First-principles data

formula & symmetry & case & theory & mean radial shift ⟨Δr⟩ of the defect's first neighbours (negative if inward) [Å] & maximum atomic displacement in the host lattice [Å] \\
\hline
GaTa3C2 & P63/mmc, No. 194 & neutral Ta vacancy defect (3-fold site), 48-atom cell & r2SCAN & -0.004 & 0.117 \\
NiTi5Zr2Si8 & Pm, No. 6 & neutral Zr vacancy defect (5-fold site), 32-atom cell & r2SCAN & -0.177 & 0.258 \\